First-principles data

We ran r2SCAN + SOC on AuCd-type MoIr (remark: not checked against measurements) and found that its ballistic conductance per unit area across the (001) plane is 0.864 ×10¹⁵ S/m², its ballistic conductance per unit area across the (100) plane is 0.972 ×10¹⁵ S/m², its ballistic conductance per unit area across the (010) plane is 1.10 ×10¹⁵ S/m², its ballistic conductance per unit area across the (110) plane is 1.10 ×10¹⁵ S/m², its ballistic conductance per unit area across the (101) plane is 0.970 ×10¹⁵ S/m² and its ballistic conductance per unit area across the (011) plane is 1.06 ×10¹⁵ S/m².
We ran HSE on MnP-type PdGe (r2SCAN cell and atomic positions, with c > a > b) and found that its ballistic conductance per unit area across the (111) plane is 0.526 ×10¹⁵ S/m².
We ran r²SCAN on LuNi2B2C [I4/mmm] (r2SCAN structure) and found that its ballistic conductance per unit area across the (001) plane is 0.726 ×10¹⁵ S/m², its ballistic conductance per unit area across the (100) plane is 0.736 ×10¹⁵ S/m², its ballistic conductance per unit area across the (110) plane is 0.801 ×10¹⁵ S/m², its ballistic conductance per unit area across the (101) plane is 0.751 ×10¹⁵ S/m² and its ballistic conductance per unit area across the (111) plane is 0.795 ×10¹⁵ S/m².
We ran HSE on BiPtTe [P213] (r2SCAN structure) (remark: without dispersion, so weakly bound layers or chains may lie too far apart) and found that its ballistic conductance per unit area across the (001) plane is 0.395 ×10¹⁵ S/m², its ballistic conductance per unit area across the (110) plane is 0.367 ×10¹⁵ S/m² and its ballistic conductance per unit area across the (111) plane is 0.370 ×10¹⁵ S/m².
We ran r²SCAN on orthorhombic NbNiAs2 [Pnma, orthorhombic] (r2SCAN cell and atomic positions, with c > a > b) and found that its ballistic conductance per unit area across the (111) plane is 0.321 ×10¹⁵ S/m².
We ran GGA-PBEsol on orthorhombic WCoB [Pnma, orthorhombic] (r2SCAN cell and atomic positions, with c > a > b) and found that its ballistic conductance per unit area across the (111) plane is 0.219 ×10¹⁵ S/m².
We ran r²SCAN on Sr3Al2Sn2 [Immm] (r2SCAN structure, axes a < b < c) and found that its ballistic conductance per unit area across the (111) plane is 0.202 ×10¹⁵ S/m².
When rock-salt LuBi [Fm-3m, cubic] (geometry optimized at the r²SCAN level) is calculated with r2SCAN + SOC (remark: without dispersion, so weakly bound layers or chains may lie too far apart), the ballistic conductance per unit area across the (001) plane is 0.127 ×10¹⁵ S/m², the ballistic conductance per unit area across the (110) plane is 0.131 ×10¹⁵ S/m² and the ballistic conductance per unit area across the (111) plane is 0.135 ×10¹⁵ S/m².
We ran GGA-PBEsol on tetragonal LaRuSi3 [I4mm, tetragonal] (geometry optimized at the r²SCAN level) and found that its ballistic conductance per unit area across the (001) plane is 0.531 ×10¹⁵ S/m², its ballistic conductance per unit area across the (100) plane is 0.392 ×10¹⁵ S/m², its ballistic conductance per unit area across the (110) plane is 0.378 ×10¹⁵ S/m², its ballistic conductance per unit area across the (101) plane is 0.420 ×10¹⁵ S/m² and its ballistic conductance per unit area across the (111) plane is 0.396 ×10¹⁵ S/m².
We ran GGA-PBEsol on orthorhombic TiAs2 [Pnnm, orthorhombic] (r²SCAN geometry, c < a < b setting) and found that its ballistic conductance per unit area across the (001) plane is 0.130 ×10¹⁵ S/m², its ballistic conductance per unit area across the (100) plane is 0.0875 ×10¹⁵ S/m², its ballistic conductance per unit area across the (010) plane is 0.166 ×10¹⁵ S/m², its ballistic conductance per unit area across the (110) plane is 0.118 ×10¹⁵ S/m², its ballistic conductance per unit area across the (101) plane is 0.129 ×10¹⁵ S/m² and its ballistic conductance per unit area across the (011) plane is 0.134 ×10¹⁵ S/m².
When δ-Ni2Al3 [P-3m1, trigonal] is calculated with TASK (remark: not checked against measurements), the ballistic conductance per unit area across the (0001) plane is 0.392 ×10¹⁵ S/m², the ballistic conductance per unit area across the (10-10) plane is 0.555 ×10¹⁵ S/m², the ballistic conductance per unit area across the (11-20) plane is 0.552 ×10¹⁵ S/m², the ballistic conductance per unit area across the (10-11) plane is 0.519 ×10¹⁵ S/m² and the average Sharvin conductance per unit area over all plane orientations is 0.510 ×10¹⁵ S/m².
We ran r²SCAN on orthorhombic LaAg2 [Imma, orthorhombic] (r2SCAN-relaxed structure, a < b < c) and found that its ballistic conductance per unit area across the (001) plane is 0.478 ×10¹⁵ S/m², its ballistic conductance per unit area across the (100) plane is 0.538 ×10¹⁵ S/m², its ballistic conductance per unit area across the (010) plane is 0.426 ×10¹⁵ S/m², its ballistic conductance per unit area across the (110) plane is 0.523 ×10¹⁵ S/m², its ballistic conductance per unit area across the (101) plane is 0.528 ×10¹⁵ S/m² and its ballistic conductance per unit area across the (011) plane is 0.471 ×10¹⁵ S/m².
We ran HSE on L21 Ni2NbAl (geometry optimized at the r²SCAN level) (remark: the lattice has imaginary phonons at 295 K in one or more functionals) and found that its ballistic conductance per unit area across the (001) plane is 0.516 ×10¹⁵ S/m², its ballistic conductance per unit area across the (110) plane is 0.546 ×10¹⁵ S/m² and its ballistic conductance per unit area across the (111) plane is 0.569 ×10¹⁵ S/m².
We ran r2SCAN + SOC on CsCl-type PdIn (geometry optimized at the r²SCAN level) and found that its ballistic conductance per unit area across the (001) plane is 0.832 ×10¹⁵ S/m², its ballistic conductance per unit area across the (110) plane is 0.816 ×10¹⁵ S/m² and its ballistic conductance per unit area across the (111) plane is 0.846 ×10¹⁵ S/m².
We ran GGA-PBEsol on rhombohedral Ti8C5 [R-3m, rhombohedral] (geometry optimized at the r²SCAN level) and found that its ballistic conductance per unit area across the (0001) plane is 0.199 ×10¹⁵ S/m², its ballistic conductance per unit area across the (10-10) plane is 0.213 ×10¹⁵ S/m², its ballistic conductance per unit area across the (11-20) plane is 0.208 ×10¹⁵ S/m² and its ballistic conductance per unit area across the (10-11) plane is 0.214 ×10¹⁵ S/m².
When LuSn2 [Cmcm] (r2SCAN structure, axes c < a < b) is calculated with r2SCAN + SOC, the ballistic conductance per unit area across the (111) plane is 0.513 ×10¹⁵ S/m².
We ran GGA-PBEsol on V2IrB2 [Pnnm] (r2SCAN structure, axes c < a < b) and found that its ballistic conductance per unit area across the (111) plane is 0.646 ×10¹⁵ S/m².
We ran GGA-PBEsol on bcc Mg (remark: not checked against measurements; the lattice has imaginary phonons at 295 K in one or more functionals) and found that its ballistic conductance per unit area across the (001) plane is 0.874 ×10¹⁵ S/m², its ballistic conductance per unit area across the (110) plane is 0.891 ×10¹⁵ S/m², its ballistic conductance per unit area across the (111) plane is 0.901 ×10¹⁵ S/m² and its average Sharvin conductance per unit area over all plane orientations is 0.894 ×10¹⁵ S/m².
When rock-salt NbC [Fm-3m] (r2SCAN structure) is calculated with LAK, the ballistic conductance per unit area across the (001) plane is 0.919 ×10¹⁵ S/m², the ballistic conductance per unit area across the (110) plane is 1.05 ×10¹⁵ S/m² and the ballistic conductance per unit area across the (111) plane is 1.11 ×10¹⁵ S/m².
When tetragonal Hf9Ni11 [I4/m, tetragonal] (geometry optimized at the r²SCAN level) is calculated with r²SCAN, the ballistic conductance per unit area across the (001) plane is 0.321 ×10¹⁵ S/m², the ballistic conductance per unit area across the (100) plane is 0.328 ×10¹⁵ S/m², the ballistic conductance per unit area across the (110) plane is 0.327 ×10¹⁵ S/m², the ballistic conductance per unit area across the (101) plane is 0.335 ×10¹⁵ S/m² and the ballistic conductance per unit area across the (111) plane is 0.336 ×10¹⁵ S/m².
When orthorhombic TaNiP2 [Pnma, orthorhombic] (r2SCAN cell and atomic positions, with c > a > b) is calculated with LAK, the ballistic conductance per unit area across the (111) plane is 0.303 ×10¹⁵ S/m².
When tetragonal Zr5Te4 [I4/m, tetragonal] (geometry optimized at the r²SCAN level) is calculated with r²SCAN, the ballistic conductance per unit area across the (001) plane is 0.289 ×10¹⁵ S/m², the ballistic conductance per unit area across the (100) plane is 0.302 ×10¹⁵ S/m², the ballistic conductance per unit area across the (110) plane is 0.297 ×10¹⁵ S/m², the ballistic conductance per unit area across the (101) plane is 0.288 ×10¹⁵ S/m² and the ballistic conductance per unit area across the (111) plane is 0.287 ×10¹⁵ S/m².
When B2 MgAu [Pm-3m, cubic] (geometry optimized at the r²SCAN level) is calculated with HSE, the ballistic conductance per unit area across the (001) plane is 0.817 ×10¹⁵ S/m², the ballistic conductance per unit area across the (110) plane is 0.846 ×10¹⁵ S/m² and the ballistic conductance per unit area across the (111) plane is 0.891 ×10¹⁵ S/m².
When orthorhombic Cu2SnTe3 [Imm2, orthorhombic] (crystal structure from r2SCAN, cell edges a, c, b in order of increasing length) is calculated with GGA-PBEsol (remark: without dispersion, so weakly bound layers or chains may lie too far apart; it has a gap, or nearly one, in some functional, so may be no metal), the ballistic conductance per unit area across the (111) plane is 0.0619 ×10¹⁵ S/m².